Q: What does PBEsol on HSE06 geometries give for Sc on Si's site next to interstitial F in 4H-SiC in P63mc (4H polytype, charge +1, spin 1/2, on the quasi-cubic site of Si, about Cs symmetry, nucleus: C with 3 Si at 1.82 to 1.85 Å and 1 Sc at 2.06 Å, 3.69 Å from the atom with the most spin, mean of 2 alike)?
A: The isotropic ¹³C hyperfine coupling constant is 2.31 MHz, the axial component b of the carbon-13 hyperfine tensor (A∥ = a + 2b) is 5.14 MHz and the Voronoi spin population of the atom is 0.051 electrons.